Computed values

r2SCAN on HSE06 geometries run on 3C-SiC (F-43m), Ni on Si's site, 3C polytype, charge 0, spin 1, about Cs symmetry, nucleus: Ni with 4 C at 1.95 to 1.96 Å, part of the defect and with the most spin (remark: transition-metal guests' couplings missed their lab check; the orbital term is left out, and may be large) finished: axial ⁶¹Ni hyperfine coupling b (A∥ = a + 2b) = 22.6 MHz
PBEsol on HSE06 geometries run on Si2N2O (Cmc21), Ni on Si's site, charge -2, spin 1, about C1 symmetry, nucleus: Ni with 1 O at 1.88 Å and 3 N at 1.93 to 1.96 Å, part of the defect and with the most spin (remark: transition-metal guests' couplings missed their lab check; the orbital term is left out, and may be large) finished: axial ⁶¹Ni hyperfine coupling b (A∥ = a + 2b) = 13.3 MHz